Calculated properties

reaction H2O* → OH* + H* on Si-terminated IrSi(011) (axes b < a < c) precovered with 5.1 OH per nm², surface cell area 1.57 nm² | RPBE//rev-vdW-DF2 (remark: it binds differently on the clean surface) | change in transition-state energy from the clean surface, with both energies relative to the gas 1.00 eV
the gas-phase dissociative ionization e⁻ + AsH2(NiPr2) → AsH2 + NiPr2⁺ (rearranged) + 2 e⁻ | ωB97M-V//ωB97X-D3(BJ) (remark: not checked against measurements) | thermochemical onset at 0 K 6.75 eV
ZrSi₂ (Cmcm, No. 63), Znᵢ migration, c < a < b setting | optB86b-vdW on r2SCAN geometries (remark: not checked against measurements) | in-plane migration barrier, (010) plane 1.53 eV | upper-bound activation energy for migration in three dimensions 4.01 eV | transition-state solution energy of Zn, highest saddle, vs. elemental bulk Zn 3.69 eV
SiBr₂I* → SiBr₂* + I* on the Si-terminated Mo₅Si₃(110) surface | rev-vdW-DF2 (remark: this method missed its lab check; further bonds break past the saddle) | intrinsic activation energy of the surface step, from the adsorbed reactant 0.14 eV
WC (P6̄m2, No. 187), WC structure, (101̄0) biaxial tension, equal in-plane strains, zero out-of-plane normal stress | r2SCAN | d(W–C) of the most stretched bond at biaxial strain ε = 10% 2.378 Å
monoclinic ZrO2 (P21/c), Ir on Zr's site, charge -2, spin 1/2, about C1 symmetry, nucleus: O with 3 Zr at 2.05 to 2.14 Å, 3.11 Å from the atom with the most spin | HSE06 (remark: this charge is never the stable one) | ¹⁷O principal hyperfine coupling constant (smallest in magnitude) -1.98 MHz | intermediate-magnitude principal value of the ¹⁷O hyperfine tensor -2.03 MHz | principal component of A(¹⁷O) with the largest absolute value -4.61 MHz | core spin-polarisation contribution to A_iso(¹⁷O) 0.43 MHz
hexagonal La₂O₃, vacant O site paired with Y on the La site (Va_O–Y_La), charge -1, spin 1/2, on the O site with 6 La at a mean 2.73 Å, about C1 symmetry, nucleus: La with 7 O at 2.31 to 2.76 Å, 6.74 Å from the atom with the most spin | r2SCAN on HSE06 geometries (remark: this charge is never the stable one; the defect's images may have set the spin's place; the isotropic part lacks core polarization) | ¹³⁹La isotropic hyperfine coupling constant 16.6 MHz | anisotropic ¹³⁹La hyperfine coupling constant b (A∥ = a + 2b) -0.34 MHz
Si(100)-(2×1), with one OH and one H on each dimer, and every OH on the same side of the row, O atom (in a molecule with no bond to the surface; bonded to C and Si; accepting 2 H bonds from O) of intact adsorbed SiMe3(OMe), coverage 0.85 per nm² | HSE06 ΔSCF on r2SCAN+rVV10 geometries (remark: not checked against measurements; the surface is metastable, as it has a lower form) | core-level O 1s binding-energy shift (relative to O bonded to C and Si in gaseous SiMe3(OMe)) 0.12 eV